Computed values

With TASK, we obtain for hydrogen at an interstitial site near the junction of orthorhombic-phase Hf₀.₅Zr₀.₅O₂(100) and amorphous Al₂O₃ (within amorphous Al₂O₃, 1.4 Å off interface 1, attached to 1 O in charge state q = +1, to 1 Hf and 1 Zr in charge state q = -1) (remark: one site in one model; a metastable level in HSE06; the H stays a proton, with its electrons on the stack's own atoms; its depth differs with its charge; the same calculation in HSE06 missed its lab check) a transition level above valence band of orthorhombic Hf0.5Zr0.5O2 (+1/0) of 4.96 eV and a transition level above valence band of orthorhombic Hf0.5Zr0.5O2 (0/-1) of 2.44 eV.